compound, symmetry, theory, remark, result
Ba2Nb2O7, C2/m, CAM-B3LYP, -, computed smallest direct gap 8.764 eV
Al2RhTi, "P4/mmm, #123", DFT-LDA, -, formation energy -0.74 eV per atom
GaAl3Zn2O8, "R-3m, #166", GGA-PBEsol, -, volume 9.7 Å³ per atom
BaSrAs2, P-6m2, vdW-DF3-opt1, -, elastic constant C44 25.92 GPa; Poisson's ratio (Hill average) 0.270; longitudinal speed of sound in a polycrystal 3.831 km/s; transverse speed of sound in a polycrystal 2.152 km/s; elastic Debye temperature 222.7 K
Al4InP5, "I-4, #82", DFT-LDA, -, formation energy -0.53 eV per atom
spinel cadmium indium oxide, -, LAK, doubtful: it includes the strain energy of another functional's geometry, formation energy -1.86 eV per atom
Cd8S7Se, "P3m1, #156", rev-vdW-DF2, doubtful: it includes the strain energy of another functional's geometry, formation energy -0.67 eV per atom
MnP-type PdSi, Pnma, PET-OMat-S (machine-learned potential), -, lowest optical phonon at the zone centre (negative if imaginary) 81.72 cm⁻¹